Computed values

FeAl in Pm-3m, in shear on (112) along [-1-11], other stresses relaxed by r2SCAN (remark: a lower, probably false magnetic state was set aside; run without spin, though a magnetic state lies lower at the highest stress) → lowest phonon frequency (over a small supercell's wavevectors without the translations, negative if imaginary, at 7% shear strain) 1.19 THz
trigonal Pd2Al3 in P-3m1, trigonal, D513, tensile strain along [2-1-10], remaining stresses relaxed by r2SCAN (remark: past the first instability in r2SCAN) → lowest phonon frequency (over a small supercell's wavevectors without the translations, negative if imaginary, at 15% tensile strain) -1.32 THz, lowest phonon frequency (over a small supercell's wavevectors without the translations, negative if imaginary, at 17.5% tensile strain) -2.36 THz
cubic Ni3Si in Pm-3m, cubic, ordered fcc (L1_2), tensile axis ∥ [111], σij = 0 except for the axial component by r2SCAN → lowest phonon frequency (over a small supercell's wavevectors without the translations, negative if imaginary, at 5% tensile strain) 1.23 THz, lowest phonon frequency (over a small supercell's wavevectors without the translations, negative if imaginary, at 7.5% tensile strain) 0.39 THz
tetragonal TiAl in P4/mmm, tetragonal, L1_0 structure, uniaxial strain normal to (110), lateral lattice fixed by r2SCAN (remark: past the first instability in r2SCAN) → lowest phonon frequency (over a small supercell's wavevectors without the translations, negative if imaginary, at 12% tensile strain) -2.08 THz, lowest phonon frequency (over a small supercell's wavevectors without the translations, negative if imaginary, at 21% tensile strain) -2.90 THz